Calculated properties

With r2SCAN+D3(BJ)-ATM, we obtain for C6H6IP in P2_1/m, monoclinic an electron effective mass of 1.34 m₀.
Calculations on ordered Mg0.25Zn0.75Se in P3m1, trigonal with LDA+U yield an electron effective mass of 0.11 m₀.